Simulation summary

## bond-breaking step BH3* → BH2* + H* on oxygen-precovered molybdenum (110), 8.0 O nm⁻², supercell area of 1.12 nm²
rev-vdW-DF2 results
d(B–H) at the transition state for the bond being cleaved: 1.92 Å
imaginary frequency of the transition state (magnitude, rigid slab): 599 cm⁻¹
net Bader charge of the adsorbate at the transition state: -0.75 e
ZPE correction to the forward barrier: -0.08 eV